Computed values

| Compound | System | Functional | Remark | Isotropic ¹⁷⁷Hf hyperfine coupling a [MHz] | Axial ¹⁷⁷Hf hyperfine coupling b (A∥ = a + 2b) [MHz] |
|---|---|---|---|---|---|
| monoclinic hafnium oxide | Nb_Hf-Y_Hf associate, charge +1, spin 1/2, about C1 symmetry, nucleus: Hf with 7 O at 2.03 to 2.29 Å, 2.14 Å from the atom with the most spin | r2SCAN on HSE06 geometries | the isotropic part lacks core polarization | -16.7 | -0.68 |